4H-SiC, B incorporated on the C sublattice paired with Ge incorporated on the Si sublattice, 4H polytype, charge +1, spin 1, on the hexagonal site of Si and the quasi-cubic site of C, about C1 symmetry, nucleus: C with 3 Si at 1.88 to 1.89 Å and 1 Ge at 1.96 Å, 3.18 Å from the atom with the most spin by DD-PBE0 on HSE06 geometries (remark: the ground state is unsure) → ¹³C isotropic hyperfine parameter a_iso 4.73 MHz, dipolar part of the ¹³C hyperfine interaction, (A∥ − A_iso)/2 5.25 MHz, atomic spin population (Voronoi partitioning) 0.115 electrons
C (Fd-3m), Sn on C's site next to a vacancy of C, charge +1, spin 1/2, about C2h symmetry, nucleus: C with 4 C at 1.54 to 1.55 Å, 2.41 Å from the atom with the most spin, mean of 2 alike by DFT-HSE06 → ¹³C isotropic hyperfine parameter a_iso 12.3 MHz, dipolar part of the ¹³C hyperfine interaction, (A∥ − A_iso)/2 2.55 MHz, atomic spin population (Voronoi partitioning) 0.018 electrons, atomic s spin population ρs (PAW sphere) 0.002 electrons, atomic p spin population ρp (PAW sphere) 0.012 electrons